Simulation summary

Si–O bond scission in Si(CH3)(OH)2-OSiH3, a molecular model of low-k organosilicate glass, via acidic hydrolysis with H3O⁺ in water, 2 further explicit waters, etchant at 1 mol/L, associative path
functional: r2SCAN-D4/SMD//B3LYP-D4
remark: this method missed its lab check; probably too high, as the hydronium must stay beside the bond
Gibbs free energy barrier at 25 °C (largest rise from the reactants or any preceding minimum): 87.4 kJ/mol
log10 of the reaction rate per bond in 1/s from the Eyring equation at 25 °C with 1 M etchant: -2.5

HfZrO4 [Pc], F on O's site next to Y on Hf's site, polar orthorhombic phase, Hf and Zr in alternate (001) planes, charge +1, spin 1/2, on the O site with 2 Hf and 1 Zr at a mean 2.11 Å, about C1 symmetry, nucleus: O with 2 Zr at 2.12 to 2.17 Å, 1 O at 2.35 Å and 1 Y at 2.35 Å, with the most spin
functional: r2SCAN on HSE06 geometries
remark: a lower, rearranged state exists
¹⁷O quadrupole coupling constant: -8.99 MHz
Voronoi atomic spin population ρ: 0.552 electrons

non-crystalline SiO2 carrying 4.1 OH per nm² of surface, surface O atom (bonded to H and Si, and to Mo of the adsorbate; donating an H bond to O; 0.1 Å below the adsorbate-free surface's top heavy atom) beside intact adsorbed MoCl5, coverage 0.69 per nm²
functional: r2SCAN on r2SCAN+rVV10 geometries
remark: one small patch, and a learned potential made the glass; the surface is metastable, as it has a lower form
Bader effective charge of oxygen in the ground state: -1.49 e
QTAIM charge of O in the presence of the core hole, including the hole's charge: -0.90 e

reaction Ru(tmm)(CO)3* → Ru(CH2C(CH)CH2)(CO)3* + H* on Ru(10-15) precovered with 8.9 O per nm², 1.69 nm² cell, tmm: trimethylenemethane
functional: optB88-vdW//rev-vdW-DF2
remark: the same calculation in rev-vdW-DF2 missed its lab check on clean surfaces' barriers; the layer rearranges into a higher form than its reference, and a lower one may exist; an adsorbed state may be short-lived; the layer has a lower arrangement that the search missed; the search may have missed a lower arrangement of the layer; the barrier may be too low, as DFT didn't follow the whole path
activation energy from the adsorbed reactant: 1.38 eV

monoclinic Ga2O3, pair made of zirconium on the gallium site and lithium on the gallium site, charge +1, spin 1, on the Ga site with 4 O at a mean 1.84 Å and the Ga site with 6 O at a mean 2.00 Å, about C1 symmetry, nucleus: O with 1 Li at 1.95 Å and 2 Ga at 2.01 to 2.02 Å, with the most spin
functional: DD-PBE0 on HSE06 geometries
isotropic ¹⁷O HFCC: -24.9 MHz
anisotropic ¹⁷O hyperfine coupling constant b (A∥ = a + 2b): -67.5 MHz
¹⁷O quadrupole coupling constant: -15.0 MHz
Voronoi atomic spin population ρ: 0.929 electrons

polar orthorhombic (Pca21) Hf0.25Zr0.75O2 with La on 6.25% of the cation sites and compensating vacancies on 1.56% of the O sites, stress-free, one quasi-random Zr23Hf7La2O63 cell, lowest unconstrained path found for polarization reversal in 32 formula units
functional: DFT (PBEsol)
remark: not checked against measurements
polarization reversal barrier: 31.4 meV per formula unit

HfN [No. 225], lanthanum on the hafnium site
functional: PBEsol on r2SCAN geometries
remark: not checked against measurements
defect formation energy of dissolved La, chemical potentials fixed by bulk La and bulk Hf: 2.15 eV

GaCl3 adsorbed on bare monoclinic HfO2(-111), coverage 0.76 per nm², intact
functional: ωB97M-V//r2SCAN+rVV10
remark: not checked against measurements; counts from the monomer, though the vapour can be largely dimers
adsorption energy (negative if bound): -3.13 eV